First-principles data

* clean RuAl(110), O atom (bonded to 2 H, and to Ru of the surface) of intact adsorbed H2O, areal coverage of 1.00 per square nanometer: RPBE ΔSCF on r²SCAN+rVV10 geometries (remark: not checked against measurements) O 1s CLS relative to O coordinated to 2 H in an isolated H2O molecule, with the pre-adsorption surface work function added -1.86 eV
* IGZO (P2/m), substitutional Se on the O site (SeO), Ga and Zn ordered in rows, charge 0, on the O site with 1 Ga at 1.94 Å and 3 In at 2.21 to 2.23 Å, atom: O with 2 Ga at 1.90 to 1.92 Å and 2 Zn at 2.05 Å, 4.2 Å from the defect: r²SCAN ΔSCF (remark: such values missed their lab check) O 1s BE shift referenced to the same crystallographic site in the pristine host 0.32 eV, O 1s core-level shift with respect to the site-averaged pristine bulk value 0.39 eV, initial-state component of the oxygen 1s XPS chemical shift, referenced to the same crystallographic site in the defect-free host 0.28 eV, final-state relaxation contribution to the O 1s BE shift from the perfect-lattice value at the same site 0.04 eV
* amorphous Al2O3 film on amorphous InGaZn4O7, O atom (bonded to 2 Al at 1.68 to 1.69 Å with an angle of 131°; 3.0 Å into the amorphous Al2O3 from the interface) in a stack: r²SCAN ΔSCF on HSE06 geometries (remark: atoms' shifts narrowly missed their lab check; one small model of the interface; includes this model's interface dipole) O 1s core-electron binding energy shift (ΔCEBE), with the a-InGaZn4O7 interior average set to zero -0.75 eV
* aminated m-HfO2(001) (3.8 μ-NH2 nm⁻², 3.8 μ-OH nm⁻²), O atom (bonded to C, and to 2 Hf of the surface) of intact adsorbed acetic acid, areal coverage of 0.95 per square nanometer: PBEsol ΔSCF on r²SCAN+rVV10 geometries (remark: not checked against measurements; the surface is metastable, as it has a lower form; at best metastable, as a reacted form is lower; a bond of the surface opens) O 1s core-level shift (CLS) from the line of O bound to C in gas-phase AcOH -2.23 eV